Relaxed structures from a DFT study of CCCHCHCHCO adsorbed on Ir(100)

They can include metastable forms and reference structures, such as a clean host or a free molecule. Learned potentials proposed many of the starting structures, and made any amorphous part.

A slab (C6H3Ir80O), relaxed in rev-vdW-DF2 with the first 48 atoms held:
90
Lattice="10.9144 0 0 0 10.9144 0 0 0 25" pbc="T T F"
Ir 0 0 6
Ir 2.729 0 6
Ir 5.457 0 6
Ir 8.186 0 6
Ir 0 2.729 6
Ir 2.729 2.729 6
Ir 5.457 2.729 6
Ir 8.186 2.729 6
Ir 0 5.457 6
Ir 2.729 5.457 6
Ir 5.457 5.457 6
Ir 8.186 5.457 6
Ir 0 8.186 6
Ir 2.729 8.186 6
Ir 5.457 8.186 6
Ir 8.186 8.186 6
Ir 1.364 1.364 7.929
Ir 4.093 1.364 7.929
Ir 6.822 1.364 7.929
Ir 9.55 1.364 7.929
Ir 1.364 4.093 7.929
Ir 4.093 4.093 7.929
Ir 6.822 4.093 7.929
Ir 9.55 4.093 7.929
Ir 1.364 6.822 7.929
Ir 4.093 6.822 7.929
Ir 6.822 6.822 7.929
Ir 9.55 6.822 7.929
Ir 1.364 9.55 7.929
Ir 4.093 9.55 7.929
Ir 6.822 9.55 7.929
Ir 9.55 9.55 7.929
Ir 0 0 9.859
Ir 2.729 0 9.859
Ir 5.457 0 9.859
Ir 8.186 0 9.859
Ir 0 2.729 9.859
Ir 2.729 2.729 9.859
Ir 5.457 2.729 9.859
Ir 8.186 2.729 9.859
Ir 0 5.457 9.859
Ir 2.729 5.457 9.859
Ir 5.457 5.457 9.859
Ir 8.186 5.457 9.859
Ir 0 8.186 9.859
Ir 2.729 8.186 9.859
Ir 5.457 8.186 9.859
Ir 8.186 8.186 9.859
Ir 1.342 1.352 11.844
Ir 4.088 1.373 11.814
Ir 6.816 1.366 11.797
Ir 9.543 1.371 11.817
Ir 1.365 4.085 11.81
Ir 4.085 4.103 11.802
Ir 6.816 4.095 11.807
Ir 9.553 4.088 11.797
Ir 1.355 6.838 11.832
Ir 4.103 6.829 11.832
Ir 6.809 6.814 11.81
Ir 9.553 6.812 11.797
Ir 1.374 9.547 11.817
Ir 4.111 9.54 11.822
Ir 6.831 9.546 11.809
Ir 9.569 9.545 11.805
Ir 2.729 2.74 13.64
Ir 10.906 2.751 13.643
Ir 8.193 5.434 13.621
Ir 10.913 5.436 13.631
Ir 2.73 5.458 13.636
Ir 5.451 5.451 13.643
Ir 2.723 10.911 13.628
Ir 0.036 0.035 13.694
Ir 8.181 2.726 13.743
Ir 0.037 8.114 13.69
Ir 8.198 8.083 13.671
Ir 2.738 8.18 13.651
Ir 5.513 8.209 13.738
Ir 5.362 10.894 13.712
Ir 8.295 0.025 13.782
Ir 5.418 2.766 13.751
C 6.768 1.869 14.869
C 8.898 9.534 15.085
C 6.858 0.483 15.158
O 10.251 9.482 15.278
C 7.943 8.666 15.731
C 6.479 8.964 15.731
C 6.038 10.383 15.743
H 8.299 7.904 16.432
H 5.918 8.323 16.421
H 5.256 10.654 16.459

A slab (C6H3Ir80O), relaxed in rev-vdW-DF2 with the first 48 atoms held:
90
Lattice="10.9144 0 0 0 10.9144 0 0 0 25" pbc="T T F"
Ir 0 0 6
Ir 2.729 0 6
Ir 5.457 0 6
Ir 8.186 0 6
Ir 0 2.729 6
Ir 2.729 2.729 6
Ir 5.457 2.729 6
Ir 8.186 2.729 6
Ir 0 5.457 6
Ir 2.729 5.457 6
Ir 5.457 5.457 6
Ir 8.186 5.457 6
Ir 0 8.186 6
Ir 2.729 8.186 6
Ir 5.457 8.186 6
Ir 8.186 8.186 6
Ir 1.364 1.364 7.929
Ir 4.093 1.364 7.929
Ir 6.822 1.364 7.929
Ir 9.55 1.364 7.929
Ir 1.364 4.093 7.929
Ir 4.093 4.093 7.929
Ir 6.822 4.093 7.929
Ir 9.55 4.093 7.929
Ir 1.364 6.822 7.929
Ir 4.093 6.822 7.929
Ir 6.822 6.822 7.929
Ir 9.55 6.822 7.929
Ir 1.364 9.55 7.929
Ir 4.093 9.55 7.929
Ir 6.822 9.55 7.929
Ir 9.55 9.55 7.929
Ir 0 0 9.859
Ir 2.729 0 9.859
Ir 5.457 0 9.859
Ir 8.186 0 9.859
Ir 0 2.729 9.859
Ir 2.729 2.729 9.859
Ir 5.457 2.729 9.859
Ir 8.186 2.729 9.859
Ir 0 5.457 9.859
Ir 2.729 5.457 9.859
Ir 5.457 5.457 9.859
Ir 8.186 5.457 9.859
Ir 0 8.186 9.859
Ir 2.729 8.186 9.859
Ir 5.457 8.186 9.859
Ir 8.186 8.186 9.859
Ir 1.373 1.348 11.832
Ir 4.09 1.373 11.797
Ir 6.833 1.372 11.81
Ir 9.54 1.357 11.832
Ir 1.363 4.101 11.81
Ir 4.09 4.098 11.797
Ir 6.826 4.091 11.807
Ir 9.558 4.083 11.802
Ir 1.387 6.834 11.844
Ir 4.101 6.815 11.817
Ir 6.827 6.82 11.796
Ir 9.554 6.813 11.815
Ir 1.355 9.553 11.817
Ir 4.074 9.555 11.804
Ir 6.812 9.554 11.809
Ir 9.532 9.561 11.822
Ir 2.73 2.749 13.631
Ir 8.191 2.735 13.643
Ir 10.913 2.728 13.636
Ir 5.449 2.752 13.621
Ir -0.001 5.445 13.64
Ir 2.737 5.435 13.643
Ir 0.005 8.189 13.628
Ir 10.905 0.005 13.651
Ir 2.691 0.071 13.69
Ir 5.445 0.103 13.671
Ir 5.462 5.46 13.743
Ir 2.693 8.151 13.694
Ir 8.282 8.206 13.712
Ir 8.13 10.892 13.738
Ir 8.225 5.42 13.751
Ir 5.348 8.161 13.782
C 6.875 6.317 14.87
C 4.745 9.565 15.085
C 6.785 7.702 15.159
O 3.392 9.617 15.277
C 7.604 8.717 15.743
C 7.164 10.135 15.731
C 5.7 10.433 15.731
H 5.343 0.281 16.431
H 7.724 10.776 16.421
H 8.387 8.446 16.46

A slab (C6H3Ir80O), relaxed in rev-vdW-DF2 with the first 48 atoms held:
90
Lattice="10.9144 0 0 0 10.9144 0 0 0 25" pbc="T T F"
Ir 0 0 6
Ir 2.729 0 6
Ir 5.457 0 6
Ir 8.186 0 6
Ir 0 2.729 6
Ir 2.729 2.729 6
Ir 5.457 2.729 6
Ir 8.186 2.729 6
Ir 0 5.457 6
Ir 2.729 5.457 6
Ir 5.457 5.457 6
Ir 8.186 5.457 6
Ir 0 8.186 6
Ir 2.729 8.186 6
Ir 5.457 8.186 6
Ir 8.186 8.186 6
Ir 1.364 1.364 7.929
Ir 4.093 1.364 7.929
Ir 6.822 1.364 7.929
Ir 9.55 1.364 7.929
Ir 1.364 4.093 7.929
Ir 4.093 4.093 7.929
Ir 6.822 4.093 7.929
Ir 9.55 4.093 7.929
Ir 1.364 6.822 7.929
Ir 4.093 6.822 7.929
Ir 6.822 6.822 7.929
Ir 9.55 6.822 7.929
Ir 1.364 9.55 7.929
Ir 4.093 9.55 7.929
Ir 6.822 9.55 7.929
Ir 9.55 9.55 7.929
Ir 0 0 9.859
Ir 2.729 0 9.859
Ir 5.457 0 9.859
Ir 8.186 0 9.859
Ir 0 2.729 9.859
Ir 2.729 2.729 9.859
Ir 5.457 2.729 9.859
Ir 8.186 2.729 9.859
Ir 0 5.457 9.859
Ir 2.729 5.457 9.859
Ir 5.457 5.457 9.859
Ir 8.186 5.457 9.859
Ir 0 8.186 9.859
Ir 2.729 8.186 9.859
Ir 5.457 8.186 9.859
Ir 8.186 8.186 9.859
Ir 1.366 1.365 11.817
Ir 4.094 1.38 11.836
Ir 6.817 1.367 11.823
Ir 9.557 1.366 11.804
Ir 1.354 4.108 11.806
Ir 4.091 4.097 11.843
Ir 6.8 4.074 11.841
Ir 9.545 4.096 11.805
Ir 1.354 6.824 11.797
Ir 4.092 6.817 11.811
Ir 6.826 6.813 11.802
Ir 9.546 6.827 11.811
Ir 1.366 9.543 11.814
Ir 6.829 9.54 11.813
Ir 9.557 9.54 11.811
Ir 4.095 9.56 11.805
Ir 8.214 2.731 13.638
Ir 10.896 2.74 13.63
Ir 2.707 5.484 13.631
Ir 5.464 5.487 13.638
Ir 8.187 5.457 13.636
Ir 10.906 5.465 13.631
Ir 0 8.178 13.636
Ir 8.185 8.177 13.638
Ir 0.002 10.913 13.628
Ir 8.236 10.913 13.622
Ir 2.66 0.029 13.731
Ir 5.605 0.005 13.707
Ir 2.676 2.742 13.682
Ir 2.706 8.177 13.742
Ir 5.461 8.183 13.743
Ir 5.495 2.757 13.794
C 4.055 9.117 14.833
C 4.043 10.509 15.165
C 2.902 2.62 15.663
C 4.384 2.826 15.732
C 5.126 0.312 15.79
C 5.329 1.761 15.863
H 4.646 3.78 16.203
H 6.261 2.032 16.367
H 5.795 10.639 16.429
O 2.128 2.504 16.577

A slab (C6H3Ir80O), relaxed in rev-vdW-DF2 with the first 48 atoms held:
90
Lattice="10.9144 0 0 0 10.9144 0 0 0 25" pbc="T T F"
Ir 0 0 6
Ir 2.729 0 6
Ir 5.457 0 6
Ir 8.186 0 6
Ir 0 2.729 6
Ir 2.729 2.729 6
Ir 5.457 2.729 6
Ir 8.186 2.729 6
Ir 0 5.457 6
Ir 2.729 5.457 6
Ir 5.457 5.457 6
Ir 8.186 5.457 6
Ir 0 8.186 6
Ir 2.729 8.186 6
Ir 5.457 8.186 6
Ir 8.186 8.186 6
Ir 1.364 1.364 7.929
Ir 4.093 1.364 7.929
Ir 6.822 1.364 7.929
Ir 9.55 1.364 7.929
Ir 1.364 4.093 7.929
Ir 4.093 4.093 7.929
Ir 6.822 4.093 7.929
Ir 9.55 4.093 7.929
Ir 1.364 6.822 7.929
Ir 4.093 6.822 7.929
Ir 6.822 6.822 7.929
Ir 9.55 6.822 7.929
Ir 1.364 9.55 7.929
Ir 4.093 9.55 7.929
Ir 6.822 9.55 7.929
Ir 9.55 9.55 7.929
Ir 0 0 9.859
Ir 2.729 0 9.859
Ir 5.457 0 9.859
Ir 8.186 0 9.859
Ir 0 2.729 9.859
Ir 2.729 2.729 9.859
Ir 5.457 2.729 9.859
Ir 8.186 2.729 9.859
Ir 0 5.457 9.859
Ir 2.729 5.457 9.859
Ir 5.457 5.457 9.859
Ir 8.186 5.457 9.859
Ir 0 8.186 9.859
Ir 2.729 8.186 9.859
Ir 5.457 8.186 9.859
Ir 8.186 8.186 9.859
Ir 1.363 1.362 11.797
Ir 4.077 1.365 11.803
Ir 6.818 1.361 11.809
Ir 9.556 1.357 11.808
Ir 1.364 4.087 11.797
Ir 4.101 4.096 11.803
Ir 6.813 4.082 11.811
Ir 9.552 4.078 11.802
Ir 1.351 6.827 11.823
Ir 4.074 6.832 11.822
Ir 6.814 6.816 11.815
Ir 9.557 6.821 11.824
Ir 1.367 9.544 11.826
Ir 4.094 9.555 11.816
Ir 6.84 9.55 11.806
Ir 9.568 9.553 11.836
Ir 0.007 2.713 13.631
Ir 5.451 2.731 13.634
Ir 8.188 2.722 13.627
Ir 2.732 2.753 13.625
Ir 0.007 5.397 13.631
Ir 2.73 5.436 13.633
Ir 8.183 5.402 13.622
Ir 5.452 5.457 13.638
Ir 0.024 0.034 13.728
Ir 5.46 0.04 13.734
Ir 2.753 0.098 13.673
Ir 8.238 0.082 13.735
Ir 8.19 8.038 13.719
Ir 2.768 8.129 13.687
Ir 5.469 8.194 13.743
Ir 0.025 8.041 13.824
C 6.379 9.617 14.832
C 0.777 9.694 15.109
C 7.777 9.631 15.16
O 2.157 9.698 15.211
C 8.407 8.522 15.822
C 0.204 8.654 15.917
C 9.796 8.113 15.959
H 9.822 7.128 16.438
H 7.728 7.897 16.413
H 0.942 8.081 16.491

A slab (C6H3Ir80O), relaxed in rev-vdW-DF2 with the first 48 atoms held:
90
Lattice="10.9144 0 0 0 10.9144 0 0 0 25" pbc="T T F"
Ir 0 0 6
Ir 2.729 0 6
Ir 5.457 0 6
Ir 8.186 0 6
Ir 0 2.729 6
Ir 2.729 2.729 6
Ir 5.457 2.729 6
Ir 8.186 2.729 6
Ir 0 5.457 6
Ir 2.729 5.457 6
Ir 5.457 5.457 6
Ir 8.186 5.457 6
Ir 0 8.186 6
Ir 2.729 8.186 6
Ir 5.457 8.186 6
Ir 8.186 8.186 6
Ir 1.364 1.364 7.929
Ir 4.093 1.364 7.929
Ir 6.822 1.364 7.929
Ir 9.55 1.364 7.929
Ir 1.364 4.093 7.929
Ir 4.093 4.093 7.929
Ir 6.822 4.093 7.929
Ir 9.55 4.093 7.929
Ir 1.364 6.822 7.929
Ir 4.093 6.822 7.929
Ir 6.822 6.822 7.929
Ir 9.55 6.822 7.929
Ir 1.364 9.55 7.929
Ir 4.093 9.55 7.929
Ir 6.822 9.55 7.929
Ir 9.55 9.55 7.929
Ir 0 0 9.859
Ir 2.729 0 9.859
Ir 5.457 0 9.859
Ir 8.186 0 9.859
Ir 0 2.729 9.859
Ir 2.729 2.729 9.859
Ir 5.457 2.729 9.859
Ir 8.186 2.729 9.859
Ir 0 5.457 9.859
Ir 2.729 5.457 9.859
Ir 5.457 5.457 9.859
Ir 8.186 5.457 9.859
Ir 0 8.186 9.859
Ir 2.729 8.186 9.859
Ir 5.457 8.186 9.859
Ir 8.186 8.186 9.859
Ir 1.373 1.367 11.817
Ir 4.11 1.375 11.822
Ir 6.83 1.368 11.809
Ir 9.568 1.369 11.804
Ir 1.355 4.077 11.833
Ir 4.102 4.085 11.832
Ir 6.809 4.101 11.81
Ir 9.552 4.102 11.797
Ir 1.365 6.829 11.81
Ir 4.085 6.812 11.802
Ir 6.816 6.819 11.807
Ir 9.552 6.826 11.797
Ir 4.088 9.541 11.814
Ir 6.815 9.548 11.797
Ir 9.542 9.544 11.817
Ir 1.341 9.563 11.844
Ir 2.723 0.003 13.628
Ir 2.73 5.456 13.636
Ir 5.451 5.463 13.643
Ir 8.193 5.48 13.621
Ir 10.913 5.478 13.631
Ir 2.729 8.174 13.64
Ir 10.906 8.163 13.643
Ir 5.361 0.021 13.712
Ir 2.738 2.734 13.651
Ir 5.513 2.704 13.739
Ir 0.036 2.8 13.69
Ir 8.196 2.831 13.671
Ir 8.181 8.188 13.742
Ir 0.035 10.88 13.694
Ir 5.417 8.148 13.751
Ir 8.294 10.889 13.781
C 6.769 9.044 14.869
C 8.895 1.381 15.085
C 6.858 10.429 15.158
O 10.247 1.433 15.279
C 6.036 0.527 15.743
C 6.473 1.947 15.729
C 7.937 2.247 15.73
H 5.911 2.588 16.418
H 8.291 3.009 16.432
H 5.256 0.255 16.462
